Computed values

PET-OMAD-S (machine-learned potential) run on PbCl₂, 2D sheet, on the lattice of PbBr2 (remark: without LO-TO splitting) finished: highest phonon wavenumber at q = 0 (without LO–TO splitting) = 167 cm⁻¹
PBE run on bcc Fe in Im3̄m, -3.6% uniaxial strain along [001] finished: magnetic moment per atom = 2.07 Bohr magnetons per atom; vs measured: unstrained Fe (Im-3m): saturation moment per atom 2.216 μB (extrapolated to 0 K)